Calculated properties

Compound & Symmetry & System & Method & Remark & Result \\
\hline
the reaction SiHCl3* → SiCl3* + H* on Co/Si-terminated CoSi(100) precovered with 7.7 O per nm² & - & 1.17 nm² cell & optB88-vdW//rev-vdW-DF2 & the same calculation in rev-vdW-DF2 missed its lab check on clean surfaces' barriers; the layer has a lower arrangement that the search missed; the surface itself rearranges; counts from the reactant's rearranged layer; the barrier may be too low, as DFT didn't follow the whole path & E$_{TS}$ relative to the gas-phase reactant -0.58 eV \\
rearranged WH$_{2}$⁺ → WH⁺ + H (gas phase) & - & - & ωB97M-V//ωB97X-D3(BJ) & not checked against measurements & ΔE$_{diss}$(0 K) 2.52 eV \\
AlN & - & point defect $\mathrm{Mo_{Al}}$, charge state +1, 2 unpaired electrons & GGA-PBEsol & - & distance between Mo and its 3 nearest N neighbours 1.96 angstrom; k$_{stretch}$(Mo–N) for the 3 nearest N atoms 14.0 eV/Å²; separation between molybdenum and its 4th closest neighboring nitrogen atom 2.06 angstrom; Mo–N stretching force constant for the 4th nearest N atom 8.3 eV/Å² \\
CH$_{2}$C(O)CHCC on the Sc/Si-terminated ScSi(010) surface (c < a < b setting) & - & - & rev-vdW-DF2 & this method missed its lab check & formation energy E$_{f}$ with respect to gaseous CH$_{4}$, H$_{2}$O and H$_{2}$ 5.04 eV \\
polar orthorhombic (Pca21) Hf$_{0.5}$Zr$_{0.5}$O$_{2}$ with Ti on 6.25% of the cation sites & - & epitaxially strained to the (001) plane of the polar phase at -1% biaxial strain, in its own lowest-energy orientation, single Hf$_{15}$Zr$_{15}$Ti$_{2}$O$_{64}$ SQS & DFT-LDA & not checked against measurements & smallest of the three pseudocubic lattice parameters 4.926 angstrom; b$_{pc}$ (a$_{pc}$ ≤ b$_{pc}$ ≤ c$_{pc}$) 5.033 angstrom; max(a$_{pc}$, b$_{pc}$, c$_{pc}$) 5.134 angstrom \\
Nb- and N-doped o-HfO$_{2}$ (Pca2₁), Nb on 3.12% of cation sites and N on 1.56% of anion sites & - & fully relaxed Hf$_{31}$NbO$_{63}$N supercell, one special quasi-random structure & HSE & not checked against measurements & isotropic aggregate bulk modulus, (K$_{V}$ + K$_{R}$)/2 218 GPa; Hill-averaged shear modulus 118 GPa \\
*CH$_{2}$CHCHCH$_{2}$ → *CH$_{2}$CHCCH$_{2}$ + *H over Ir(111) & - & - & optB88-vdW//rev-vdW-DF2 & the same calculation in rev-vdW-DF2 missed its lab check & activation energy (E$_{a}$) relative to the adsorbed reactant state 0.39 eV; E$_{TS}$ relative to the gas-phase reactant -1.92 eV \\
aqueous cleavage of the Ge-O bond of Ge(GeH3)3-OH (a cluster model of germanium) by F⁻ & - & 1 M etchant, 3 more waters treated explicitly, associative channel & r2SCAN-D4/SMD//B3LYP-D4 & this method missed its lab check; no saddle was found, so a constrained structure stands in for it & activation free energy from the separated reactants to the first transition state (Ge–F bond formation) at 25 °C 65.6 kJ mol⁻¹ \\
S solute at the fcc Cu Σ5 (001) twist boundary & - & boundary loaded with 1.56 solute atoms per nm² & GGA-PBEsol & the same calculation in r2SCAN missed its lab check & most negative segregation energy among the sites, from the most stable site in bulk Cu (negative = attractive) -0.64 eV \\
Ti(CH3CH(CH3)O)4 adsorbed on Si-terminated C49-TiSi2(021) (axes a < c < b) & - & - & rev-vdW-DF2 & this method missed its lab check on binding energies & Gibbs free energy change on adsorption (harmonic) at 200 °C and 10 Pa -0.10 eV; Gibbs free energy change on adsorption (harmonic) at 300 °C and 10 Pa 0.25 eV; Gibbs free energy change on adsorption (harmonic) at 400 °C and 10 Pa 0.60 eV \\
the product complex of the gas-phase ligand exchange Nb(CH3)3Cl2 + AlCl3 → Nb(CH3)2Cl3 + Al(CH3)Cl2 & - & singlet & ωB97M-V//ωB97X-D3(BJ) & not checked against measurements & ΔH(298 K) relative to separated reactants -63.3 kJ mol⁻¹ \\
sinoite (Si$_{2}$N$_{2}$O) & - & $\mathrm{V_{O}}$-$\mathrm{V_{Si}}$ pair, charge 0, spin 1, about C1 symmetry, nucleus: Si with 1 O at 1.62 Å and 3 N at 1.70 to 1.74 Å, 3.4 Å from the atom with the most spin & r2SCAN on HSE06 geometries & the ground state is unsure; the isotropic part lacks core polarization & isotropic hyperfine interaction with the ²⁹Si nucleus 17.0 MHz; ²⁹Si anisotropic hyperfine parameter b (with A∥ = a + 2b) -0.73 MHz \\
amorphous InGaZnO$_{4}$ & - & O atom (bonded to 1 In, 1 Ga and 2 Zn; 3.49 Å from the defect) at an O vacancy holding one H (charge -1; as H on metal; the missing O was bonded to 2 In and 1 Zn; nearest metals In at 2.0 Å, In at 2.1 Å, Zn at 2.4 Å, Ga at 2.8 Å and Ga at 2.9 Å) & r²SCAN & such values missed their lab check; a learned potential made the glass; metals trap two of the electrons, and in HSE06 such forms are almost never as stable as charge +1 & ¹⁷O quadrupolar coupling constant C_Q 1.66 MHz; quadrupolar asymmetry parameter η$_{Q}$ 0.76 \\
Ge(110) surface with all other surface sites capped by H & - & reaction SiH2Cl* + H* → SiH2* + HCl(g) (elimination from an adsorbed fragment; the group's Cl leaves with the other site's H) at two bonded surface atoms (Ge-SiH2Cl and Ge-H), slab model with a 1.36 nm² lateral cell & r2SCAN+rVV10 & not checked against measurements & activation energy 2.24 eV \\
gas-phase dissociative ionization e⁻ + AlMe(OAc) → Al(OAc)⁺ + CH3 + 2 e⁻ & - & - & ωB97M-V//ωB97X-D3(BJ) & not checked against measurements & thermochemical threshold E$_{th}$(0 K) 9.69 eV \\
an isolated pair of neutral Mo and Ta atoms & - & lowest electronic state found, relative to the separate atoms & scalar-relativistic Hartree-Fock & not checked against measurements; lacks spin-orbit coupling, which matters here & pair potential V(r) at r = 1.1 Å 131.9 eV; pair potential V(r) at r = 1.2 Å 80.53 eV; pair potential V(r) at r = 1.3 Å 49.14 eV; pair potential V(r) at r = 1.4 Å 29.87 eV; pair potential V(r) at r = 1.5 Å 18.31 eV; pair potential V(r) at r = 1.6 Å 11.60 eV \\
HfZrO4 & Pc & Si on Hf's site, polar orthorhombic phase, Hf and Zr in alternate (001) planes, charge -1, spin 1/2, about C1 symmetry, nucleus: O with 1 Si at 1.70 Å, 1 Hf at 2.11 Å and 1 Zr at 2.26 Å, 1.7 Å from the atom with the most spin & HSE & - & oxygen-17 hyperfine interaction tensor eigenvalue closest to zero -44.1 MHz; ¹⁷O HFC principal value A$_{ii}$ (second largest in magnitude) -45.1 MHz; largest-magnitude principal value of the ¹⁷O hyperfine tensor -67.7 MHz; core spin-polarisation contribution to A$_{iso}$(¹⁷O) 5.10 MHz \\
an isolated pair of neutral P and Ru atoms & - & lowest electronic state found, positive if the Ru end is positive & scalar-relativistic r2SCAN & - & dipole moment at R = 1.1 Å 1.69 D; dipole moment at R = 1.2 Å -1.69 D; dipole moment at R = 1.3 Å -0.79 D; dipole moment at R = 1.4 Å -0.18 D; dipole moment at R = 1.5 Å 0.26 D; dipole moment at R = 1.6 Å 0.62 D \\
monoclinic ZrO2 & P21/c & Mo on Zr's site, net spin 2 μB at charge 0 and 3 μB at charge -1 & DD-r2SCAN & from an extrapolated curve; such barriers missed their lab check, and real ones can be far lower & classical electron-capture energy barrier from the crossing of the configuration-coordinate curves, initial charge 0 0.04 eV \\
H/Si$_{0.5}$Ge$_{0.5}$(100)-(2×1) with two H per dimer (one on each atom) & - & band of the Ge-H stretch of GeH bonded to Ge and two Si (2 modes per cell), computational cell 1.2 nm² in area & GGA-PBEsol & one random arrangement of the alloy & intensity-weighted average harmonic wavenumber 2005 cm⁻¹ \\
amorphous In-Ga-Zn oxide (In:Ga:Zn = 4:2:3) & - & O atom (neighbours Ga at 1.84 Å (which has 4 O), Zn at 1.91 Å (4 O), In at 2.16 Å (5 O); 3.35 Å from the defect) at interstitial H (charge -1; as H on metal; nearest metals In at 1.8 Å, Zn at 2.3 Å, In at 2.8 Å, Zn at 3.0 Å and Zn at 3.1 Å) & LAK on r2SCAN geometries & such values missed their lab check; a learned potential made the glass; usually not the lowest form at this charge & ¹⁷O quadrupolar coupling constant C_Q -3.17 MHz; quadrupolar asymmetry parameter η$_{Q}$ 0.46 \\
GaN (wurtzite), Gd content 16.7% of cation sites & - & (0001) film, -1% biaxial strain, one Ga$_{40}$Gd$_{8}$N$_{48}$ SQS, single-domain & r2SCAN+rVV10 & this method missed its lab check & effective piezoelectric coefficient d$_{33}$,f of a clamped film along the film normal 3.24 pm/V \\
gaseous FeH2(CO) & - & name: carbonyldihydridoiron & binary-encounter-Bethe (BEB) theory on Hartree-Fock orbitals with an ωB97M-V threshold & not checked against measurements; Hartree-Fock's electronic state may differ from DFT's; a ground state's spin is unsure & k$_{iz}$ (Maxwellian, T$_{e}$ = 2 eV) 2.7e-16 m³/s; k$_{iz}$ (Maxwellian, T$_{e}$ = 3 eV) 1.9e-15 m³/s; k$_{iz}$ (Maxwellian, T$_{e}$ = 5 eV) 1e-14 m³/s; k$_{iz}$ (Maxwellian, T$_{e}$ = 10 eV) 4.9e-14 m³/s \\
InP & - & point defect $\mathrm{V_{P}}$, spin-polarized, total moment 0 μB at charge state +3 and 1 μB at charge state +2 & HISS & one charge is never the lowest (negative U); such values missed their lab check & vertical transition energy for radiative electron capture, initial charge state +3 0.62 eV; vertical photoionisation energy for electron release from charge state +2 1.60 eV; vertical emission energy for radiative hole capture at charge state +2 0.13 eV; vertical absorption energy for exciting a valence band electron to the defect at charge +3 1.10 eV \\